First-principles data

According to TASK, interstitial In near the a-HfO$_2$/a-In$_3$GaZn$_2$O$_8$ interface (depth 0.7 Å in amorphous In$_3$GaZn$_2$O$_8$ measured from interface 1, 5 O bonds in the +3 charge state, 1 Hf + 3 O + 1 Zn bonds in the +1 charge state) (remark: one site in one model; the same calculation in HSE06 missed its lab check) has an effective Hubbard correlation energy U of the defect at charge +2 of -0.76 eV.
According to TASK, a near-interface arsenic vacancy at the Al$_2$O$_3$/In$_{0.5}$Ga$_{0.5}$As(001) interface with cation termination (distance into In$_{0.5}$Ga$_{0.5}$As from interface 1 of 7.9 Å, interface 1 being the upper (001) face of In$_{0.5}$Ga$_{0.5}$As with cation termination, against Al$_2$O$_3$, neighbours 2 Ga + 2 In) (remark: one site in one model; not converged with the cell's size; the same calculation in HSE06 missed its lab check) has an effective Hubbard correlation energy U of the defect at charge 0 of 0.01 eV and an effective Hubbard correlation energy U of the defect at charge -1 of 0.42 eV.
According to HSE06 (relaxed in HSE06), interstitial oxygen in amorphous gallium zinc oxide (Ga:Zn = 1:2) (at a site where it rests at charge 0 as a peroxide ion, with O bonded to Zn at 1.97 Å, Ga at 2.21 Å, Zn at 2.24 Å, and O bonded to Zn at 1.93 Å, Zn at 2.00 Å) (remark: a learned potential made the glass; not checked against measurements, and a related check on crystals missed; one site in one model; includes a lasting rearrangement of the glass; a lower form of another sort isn't counted) has an effective electron–electron correlation energy U of -1.44 eV.
At the r2SCAN level, interstitial H near the interface of HfO2/SiO2 on Si0.5Ge0.5(001) strained to Si (1.3 Å into the amorphous SiO2 from interface 1, the upper (001) face of Si0.5Ge0.5 against SiO2, bonded to 1 Si at charge +1, bonded to 1 Si at charge -1) (remark: one site in one model; its rebonding leaves an atom further out short of a bond; not converged with the cell's size; the same calculation in HSE06 missed its lab check) shows an effective Hubbard correlation energy U of the defect at charge 0 of -0.30 eV.
At the HISS level, C interstitial near the polar-face interfaces of SiO$_2$ on 4H-SiC, model 3 (0.9 Å into the amorphous SiO2 from interface 1, the Si face, (0001), of 4H-SiC against SiO2, bonded to 1 C + 1 H at charge +2, bonded to 1 C + 1 H + 1 Si at charge -2) (remark: one site in one model; the defect moves or rebonds away from this site; the same calculation in HSE06 missed its lab check) shows an effective Hubbard correlation energy U of the defect at charge +1 of 0.72 eV, an effective Hubbard correlation energy U of the defect at charge 0 of 2.59 eV and an effective Hubbard correlation energy U of the defect at charge -1 of 0.51 eV.
According to HISS, an N vacancy near the interface of SiO2 on GaN(1-100) (1.7 Å into the GaN from interface 1, at a site bonded to 4 Ga) (remark: one site in one model; includes a wider rearrangement of the stack; the same calculation in HSE06 missed its lab check) has an effective Hubbard correlation energy U of the defect at charge -1 of 1.38 eV and an effective Hubbard correlation energy U of the defect at charge -2 of 0.13 eV.
At the HISS level, near-interface V_O in a ZrO$_2$/SiO$_2$/Si(001) heterostructure (0.4 Å deep in a-SiO$_2$ beyond interface no. 3 (second interface of SiO$_2$ with ZrO$_2$), 1 Si and 2 Zr around the site) (remark: one site in one model; not converged with the cell's size; the same calculation in HSE06 missed its lab check) shows an effective Hubbard correlation energy U of the defect at charge +1 of -1.76 eV.
According to r2SCAN, vacant N site near the boundary between non-crystalline Al$_2$O$_3$ and non-crystalline Si$_3$N$_4$ (3-coordinated site (all Si) in amorphous Si$_3$N$_4$, 5.2 Å away from interface 2) (remark: one site in one model; the same calculation in HSE06 missed its lab check) has an effective Hubbard correlation energy U of the defect at charge +1 of 1.94 eV, an effective Hubbard correlation energy U of the defect at charge 0 of -0.34 eV and an effective Hubbard correlation energy U of the defect at charge -1 of 1.10 eV.
According to TASK, O interstitial defect in the vicinity of the monoclinic HfO$_2$(001)/a-SiO$_2$ interface (2.1 Å into the monoclinic HfO2 from interface 1, bonded to 1 O at charge +2, bonded to 1 Hf + 2 Si at charge -2) (remark: one site in one model; includes a wider rearrangement of the stack; the defect moves or rebonds away from this site; not converged with the cell's size; the same calculation in HSE06 missed its lab check) has an effective Hubbard correlation energy U of the defect at charge -1 of -1.24 eV.
At the TASK level, an In vacancy near the pseudomorphic In$_{0.5}$Ga$_{0.5}$As/InP(001) interface (5.1 Å deep in In$_{0.5}$Ga$_{0.5}$As, measured from interface 1, 4-fold coordinated by As) (remark: one site in one model; the same calculation in HSE06 missed its lab check) shows an effective Hubbard correlation energy U of the defect at charge -2 of 0.26 eV.
According to TASK, an O vacancy near the interface of amorphous Al$_2$O$_3$ on bixbyite In$_2$O$_3$(001) (7.2 Å from interface 2 on the bixbyite In$_2$O$_3$ side, site coordinated by 4 In) (remark: one site in one model; the same calculation in HSE06 missed its lab check) has an effective Hubbard correlation energy U of the defect at charge +1 of -0.06 eV.
According to HISS, a Ga vacancy near the SiO$_2$ interface on both polar faces of Al$_{0.25}$Ga$_{0.75}$N (Al$_{0.25}$Ga$_{0.75}$N side of interface 2, the N-face (000$\bar{1}$) of Al$_{0.25}$Ga$_{0.75}$N facing SiO$_2$, 3.9 Å in, 4 N neighbours) (remark: one site in one model; the defect moves or rebonds away from this site; a broken-symmetry spin state; the same calculation in HSE06 missed its lab check) has an effective Hubbard correlation energy U of the defect at charge +1 of -0.35 eV.